Simulation summary

Task: estimate the r²SCAN result for H on O's site in a stack of amorphous HfO2 between TiN(001) electrodes with 5.2 more O per nm² (9.5 Å from the electrode's outer plane at interface 1, in the amorphous HfO2, at a site bonded to 4 Hf, 8.6×10¹³ per cm²) (remark: one site in one model; includes a wider rearrangement of the stack; not checked against measurements).
Answer: formation energy at the Fermi energy of the electrode, using H₂ and O₂ molecules as chemical potential references 4.29 eV

Q: What does r²SCAN give for interstitial C in a heterostructure of monoclinic ZrO₂(010) between TiN(001) electrodes carrying 5.5 extra O per square nanometre (1.3 angstrom from the electrode's outer atomic plane at interface no. 1, 9.2×10¹³ per square centimetre) (remark: one site in one model; not checked against measurements)?
A: The formation energy at the electrode's Fermi level (against graphite) is 2.52 eV.

Task: estimate the LAK result for interstitial O in a stack of amorphous HfO2 between TaN(001) electrodes with 4.8 more O per nm² (9.7 Å from the electrode's outer plane at interface 1, in the amorphous HfO2, 8.0×10¹³ per cm²) (remark: one site in one model; includes a wider rearrangement of the stack; a lone defect's would differ; only one void was searched; not checked against measurements).
Answer: defect formation energy at the electrode Fermi level, referenced to O₂ molecules -3.91 eV

Q: What does HSE give for an O vacancy in an Mo(110)-electrode stack of (010) m-HfO₂ holding 5.6 more O per nm² (7.3 angstrom from the electrode's outer atomic plane at interface no. 1, inside monoclinic HfO₂, bonding partners 3 Hf, 9.4×10¹³ per square centimetre) (remark: one site in one model; not checked against measurements)?
A: The defect formation energy at the electrode Fermi level, referenced to O₂ molecules is 6.52 eV, the oxygen scavenging energy of this site, with the O ending as an interstitial in the electrode interior (negative = favorable) is 6.01 eV and the ΔE_seg of O from this site to the nearer interface (negative = favourable) is 2.83 eV.